At the LAK on r2SCAN geometries level, an O atom (bonded to 1 In and 2 Ga at 1.85 to 2.26 Å) in a-InGaO (In:Ga = 1:2) (pristine structure from quench run 3) (remark: such values missed their lab check; a learned potential made the glass) shows a C_Q (e²qQ/h) of ¹⁷O of 5.59 MHz. At the r2SCAN+rVV10 level, a bilayer of WSiGeN4 (N-Si-N-W-N-Ge-N from the bottom) on WSi2N4 in AbBcBbA CbBaBbC stacking (sites lettered from the bottom, anions in capitals, strained to a common lattice) (remark: not checked against measurements) shows an E_rel (reference: AbBcBbA BaAcAaB stacking) of 44.85 meV per unit cell, a d_int (distance between the layers' facing atomic planes) of 3.127 angstrom, a potential step ΔV (upper minus lower vacuum) of -553.6 mV, an interlayer shear mode (SM) frequency for rigid layers of 7.9 cm-1, a layer-breathing phonon frequency with the layers treated as rigid of 25.6 cm-1 and an electron transfer between the layers (positive when the upper layer gains electrons) of 0.00 ×10¹² cm⁻². At the r2SCAN+rVV10 level, one CO2 molecule in BSG (Si30B8O72, B:Si = 4:15) (at one cell's bottleneck, in a ring of 8 Si, 2 B and 10 O atoms, centred 1.78 Å from the nearest atom of the undisturbed glass, closest contact C to O 2.39 Å) (remark: the glass is a bond-switching model) shows a hop length d over the migration barrier of 3.2 angstrom, a maximum displacement of any glass atom between the initial and final states of the hop of 0.7 angstrom, a saddle-point energy of that single hop relative to its higher-energy endpoint (lower-precision settings) of 0.16 eV and an Em of that single hop from its lower-energy site (coarser settings) of 0.65 eV. At the LAK on r2SCAN geometries level, an O atom (bonded to 1 In and 3 Ga at 1.88 to 2.45 Å) in amorphous phase of In-Ga-Zn-O with 1:4:1 cation stoichiometry (pristine structure from quench run 7) (remark: such values missed their lab check; a learned potential made the glass) shows a C_Q (e²qQ/h) of ¹⁷O of -3.22 MHz. According to r2SCAN with HSE06 band edges, a W atom occupying a Si lattice site (W_Si) in zircon (ZrSiO4) (remark: spin-orbit coupling matters here, and is left out; less sure for a partly filled d or f shell; the carriers may be the host's own; a charge may not be stable; the host's gap may be too narrow) has a (-3/-1) CTL above the VBM of 5.76 eV and a (-3/-1) CTL below the CBM of 0.69 eV. At the harmonic transition-state theory on r2SCAN+rVV10//rev-vdW-DF2 level, the reaction Ru(C2H5)(Cp)* → Ru(C2H5)* + (Cp)* on Ru(10-11) (remark: the same calculation in rev-vdW-DF2 missed its lab check on barriers; the barrier may be too low, as DFT didn't follow the whole path) shows a log₁₀(k_−1/s⁻¹), reverse step, per site with θ = 1 for each reacting adsorbate, T = 300 °C of 5.0. According to HSE06, an N vacancy near the interface of Si3N4 on Si(111) (3.2 Å into the amorphous Si3N4 from interface 1, at a site bonded to 3 Si) (remark: one site in one model; shallow levels aren't counted) has a thermodynamically stable charge state with the Fermi level at the Si valence band maximum of 1 e and a defect charge state with the Fermi level at the Si conduction band edge of -1 e. According to r2SCAN, a substrate-free layer, 0.71 nm thick, parallel to the (111) plane of Au (gold) (Fm-3m) (thickness: 3 atomic layers, top-side adsorbate: ordered N at 6.8 atoms/nm², temperature: 300 K, transport direction: [1-21]) (remark: not checked against measurements; the adsorbed layer is unstable against desorbing as molecules) has a ballistic conductance per width G/W at -0.2 eV relative to the Fermi level of 5.28 G₀/nm, a ballistic conductance per width G/W at -0.1 eV relative to the Fermi level of 5.50 G₀/nm, a ballistic conductance per width G/W at +0.1 eV relative to the Fermi level of 5.10 G₀/nm and a ballistic conductance per width G/W at +0.2 eV relative to the Fermi level of 3.82 G₀/nm. According to optB88-vdW//rev-vdW-DF2, the reaction Ta(CH3O)2(NH2)* + H* → Ta(CH3O)(NH2)* + CH3OH* on N-terminated ε-TaN(10-11) (remark: this method puts whole depositions too far uphill) has a ΔEr (each adsorbed species calculated separately) of 1.47 eV. According to PW6B95-D3(BJ)//ωB97X-D3(BJ), the pre-reactive complex for gas-phase ligand exchange between Nb(C2H5)F4 and Zn(C2H5)2 to form Nb(C2H5)2F3 and Zn(C2H5)F (spin singlet) (remark: not checked against measurements) has a relative enthalpy ΔH at 298 K (isolated reactants taken as zero) of -21.7 kJ/mol. According to G0W0@ωB97X-D3(BJ)//ωB97X-D3(BJ), gaseous CdI2 (name: cadmium diiodide) (remark: not checked against measurements) has an EB of occupied level 2 (numbered from the HOMO, degenerate levels grouped) of 10.2 eV, an EB of occupied level 3 (numbered from the HOMO, degenerate levels grouped) of 10.8 eV, an EB of occupied level 4 (numbered from the HOMO, degenerate levels grouped) of 12.1 eV, an EB of occupied level 5 (numbered from the HOMO, degenerate levels grouped) of 18.7 eV, an EB of occupied level 6 (numbered from the HOMO, degenerate levels grouped) of 19.2 eV and an EB of occupied level 7 (numbered from the HOMO, degenerate levels grouped) of 20.9 eV. At the DD-r2SCAN level, a vanadium atom occupying a Si lattice site complexed with the Si vacancy in 4H-silicon carbide (global-minimum configuration found for each charge state) (remark: the spin is unsure; not checked against measurements) shows a lowest principal value of the elastic dipole tensor for q = -3, EF = E_VBM (positive = expansive) of 7.0 eV, an intermediate principal double-force moment of the defect (elastic dipole, positive = expansive), charge -3, Fermi level at the top of the valence band of 11.3 eV and a maximum eigenvalue of the elastic dipole tensor Pij for q = -3 and EF = E_VBM (positive = expansive) of 14.1 eV. At the LAK on r2SCAN geometries level, an O atom (neighbours Ga at 1.82 Å (which has 3 O), Ga at 1.87 Å (4 O), Zn at 2.04 Å (4 O); 1.71 Å from the defect) at an O vacancy holding one H (charge 0; as H on metal; the missing O was bonded to 2 Ga and 1 Zn; nearest metals Ga at 1.7 Å, Zn at 2.0 Å, Ga at 2.3 Å, Zn at 3.2 Å and Ga at 3.3 Å) in amorphous In-Ga-Zn oxide (In:Ga:Zn = 1:3:6) (remark: not checked against measurements; a learned potential made the glass; this form is never the stable one in HSE06) shows a one-third of the trace of the ¹⁷O hyperfine tensor of -31.6 MHz, a ¹⁷O hyperfine coupling Axx (smallest-magnitude principal value) of -19.8 MHz, an intermediate-magnitude ¹⁷O A-tensor principal component of -20.1 MHz and a largest-magnitude ¹⁷O A-tensor principal component of -54.7 MHz. According to LAK on r2SCAN geometries, a Ga atom (bonded to 5 O at 1.89 to 2.04 Å) in amorphous In-Ga oxide (In:Ga = 1:1) (defect-free, quenched sample 7) (remark: such values missed their lab check; a learned potential made the glass) has a quadrupole interaction constant C_Q of the ⁷¹Ga nucleus of 11.6 MHz. At the r2SCAN on r2SCAN+rVV10 geometries level, reacted Si2H6 (split into H4Si2 (on N) and 2 × H (on Al)) on AlN(10-10) (clean surface) (adsorption density 1.08 nm⁻²) (remark: other products may be lower) shows a vacuum level (VL) shift due to the adsorbate, referenced to the adsorbate-free surface of 0.14 eV. According to rev-vdW-DF2, N2 adsorbed on the Ir(111) surface precovered with 2.9 × 10^14 CH2CHCH2/cm² (lateral cell area: 1.03 nm²) has a shortest N–Ir bond length between adsorbate and surface of 1.90 angstrom and an adsorbate N–N bond length of 1.13 angstrom. At the RPBE//rev-vdW-DF2 level, scission of surface-bound SiI2OCH(CH3)2 into surface-bound CH3CH(CH3)O and SiI2 on the Si/Ti termination of Ti5Si3(0001) (remark: the program warned about an electronic state; the saddle has no imaginary mode on a rigid slab) shows a reaction barrier measured from the adsorbed reactant of 0.91 eV. At the binary-encounter-Bethe (BEB) theory on G0W0 levels//ωB97X-D3(BJ) level, gaseous HfF2Cl (name: chlorodifluorohafnium) (remark: not checked against measurements) shows a total electron impact ionisation cross-section at 10 eV of 0.235 Å², a total electron impact ionisation cross-section at 12 eV of 0.475 Å², a total electron impact ionisation cross-section at 15 eV of 1.32 Å², a total electron impact ionisation cross-section at 20 eV of 3.42 Å², a total electron impact ionisation cross-section at 30 eV of 6.37 Å² and a total electron impact ionisation cross-section at 50 eV of 8.89 Å². At the RPBE//r2SCAN+rVV10 level, the reaction Hf(hfac)4* → Hf vacancy + Hf(hfac)4(g) at a top Hf atom (originally bonded to 6 F) on HfF4(-111) (1.78 nm² cell) (remark: not checked against measurements; a state may be metastable) shows a desorption energy (E_des) of the etch product of -1.44 eV. According to HSE06, the Mg–H complex (Mg_Ti–H_i) in rutile titanium dioxide (P4_2/mnm) (charge 0, spin 1/2, about C1 symmetry, nucleus: O with 3 Ti at 1.93 to 1.99 Å, 2.72 Å from the atom with the most spin) (remark: this charge is never the stable one) has a ¹⁷O A-tensor eigenvalue of smallest magnitude of -2.35 MHz, a ¹⁷O principal hyperfine coupling constant (middle by magnitude) of -2.60 MHz, a ¹⁷O principal hyperfine coupling constant (largest in magnitude) of -19.0 MHz and a core spin-polarisation contribution to A_iso(¹⁷O) of 4.50 MHz. At the r2SCAN-D4/SMD//B3LYP-D4 with no outer waters level, the reaction [Rh(H2O)6]³⁺ + C2H8N2 ⇌ [Rh(C2H8N2)(H2O)4]³⁺ + 2 H2O in aqueous solution (ligand, in any protonation state: ethylenediamine) (remark: the same calculation in ωB97M-V/SMD missed its lab check; the method's mean absolute error on like measurements is 10.1 log units) shows a log10 of the complex formation constant at 25 °C of 33.8. At the DD-RSH-CAM level, a Ta atom occupying a Cd lattice site (Ta_Cd) in ordered Mg0.75Cd0.25Te (P-43m) (chemically ordered alloy) (remark: spin-orbit coupling matters here, and is left out; less sure for a partly filled d or f shell) shows a (+1/+2) CTL above the VBM of 0.74 eV, a (+1/+2) CTL below the CBM of 2.62 eV, a (0/+1) CTL above the VBM of 2.41 eV and a (0/+1) CTL below the CBM of 0.95 eV. According to PBE0-D3(BJ)//ωB97X-D3(BJ), the gas-phase ligand exchange NiCl2 + Si(CH3)3(N(CH3)2) → Ni(N(CH3)2)Cl + SiCl(CH3)3 (remark: not checked against measurements) has a heat of reaction ΔH at 298 K of -7.1 kJ/mol. According to ωB97M-V/SMD//B3LYP-D4, the second intermediate in the aqueous cleavage of the Si-O bond of Si(NH2)(OH)2-OSiH3 (a cluster model of silicon oxynitride) by two HF (3 further explicit waters, etchant at 1 mol/L, its parts already together, associative path; at this point: adduct) has a WBI(Si–O_leaving) of 0.56, an IAO partial charge of the central Si of 1.90 e and a leaving O atom charge (IAO) of -1.02 e. According to HSE06-D3(BJ) on r2SCAN+rVV10 geometries, a bilayer of boron phosphide on MoSSe (Se-Mo-S from the bottom) in AbA Ab stacking (site letters run upward, cations lowercase and anions uppercase, layers constrained to equal in-plane lattice constants) (remark: not checked against measurements; sensitive to the layer spacing, which this method didn't relax) has an energy relative to AbA Bc stacking of 62.31 meV per unit cell. At the r2SCAN+rVV10 level, a single Au adatom on 1.5% biaxially tensile-strained Mo(110) (remark: this method missed its lab check on metal adatoms) shows an Eb of the adatom relative to the free atom (negative = bound) of -4.165 eV. At the PBEsol level, Si diffusion along the Σ3 (111)[1-10] symmetric tilt grain boundary in fcc Cu (remark: the same calculation in r2SCAN missed its lab check) shows an Em(Si_Cu–V_Cu) along [1-10] of 0.74 eV and an Em(Si_Cu–V_Cu) along [11-2] of 0.74 eV. At the r2SCAN level, the Al–N complex (Al_Sc–N_O) in bixbyite scandia (charge +4, C1 symmetry, local vibrational mode: the 6th highest of 6 found about its light atoms) (remark: its lab check passed, but had no case like this; may lie within the host's longitudinal optical band) shows a mode frequency (harmonic) of 729 cm-1 and a harmonic vibrational frequency with the defect's ¹⁴N replaced by ¹⁵N of 727 cm-1. At the TASK on r2SCAN geometries level, Si3Ge (P-4m2) with Mg on 2.08% of the Si sites (7.5×10²⁰ cm⁻³) (ordered alloy, periodic array of neutral dopants, site beside 2 Si and 2 Ge, at the undoped r2SCAN lattice, site symmetry mm2, no spin-orbit coupling) (remark: not checked against measurements; its carriers are neither clearly free nor bound; the valence band edge is ill-defined) shows a ΔE on doping of the lowest split VBM level of -0.737 eV, a spectral weight of the lowest VBM-derived level of 10 %, a valence band edge shift due to doping (second split component from the bottom) of -0.669 eV, a SW of the 2nd-lowest VBM sublevel of 10 %, a change on doping of the energy of the third-lowest level split off the valence band edge of 0.275 eV and a spectral weight of level 3 (third-lowest in energy) of the split valence band edge of 78 %. According to r2SCAN+rVV10 on rev-vdW-DF2 geometries, an ordered monolayer of the silanetriol C7H10O3Si (O-H* + R-Si(OH)3 → O-Si(OH)2R* + H2O, R = benzyl) on (0001) face of beta-Si3N4 covered with 6.0 OH and 6.0 NH per nm² (grafting density 2 molecules/nm², 1 per simulation cell) (remark: not checked against measurements; the silanes aren't cross-linked; the uncoated surface has a lower, rebuilt form) has an energy of reaction per attached molecule starting from the unfunctionalised substrate and the gas (negative if downhill) of -0.97 eV. At the rev-vdW-DF2 level, HBr on unpassivated, bare Re(0001) (molecularly adsorbed at 0.95 per nm²) (remark: at best metastable, as a reacted form is lower in r2SCAN+rVV10) shows a shortest bond from adsorbate Br to surface Re of 2.77 angstrom. At the LAK on r2SCAN geometries level, a Ga atom (bonded to 4 O; 3.13 Å from the defect) at interstitial H (charge -1; as H on metal; nearest metals Ga at 1.8 Å, Zn at 1.8 Å, Zn at 2.8 Å, In at 2.9 Å and Ga at 3.1 Å) in amorphous phase of In-Ga-Zn-O with 1:3:2 cation stoichiometry (remark: such values missed their lab check; a learned potential made the glass; usually not the lowest form at this charge) shows a quadrupole interaction constant C_Q of the ⁷¹Ga nucleus of -17.5 MHz.